Calculated properties

| Compound | Symmetry | Case | Method | Remark | ω_max(Γ) [cm-1] |
|---|---|---|---|---|---|
| Si5C | No. 156 | (0001) plane strained biaxially by +1.6%, remaining dimensions unchanged | DFT-PBEsol | without LO-TO splitting | 714 |